When the (312) surface of Zr5Pb2Te (Cmcm) is calculated with r²SCAN+rVV10, the surface energy is 1.44 J/m².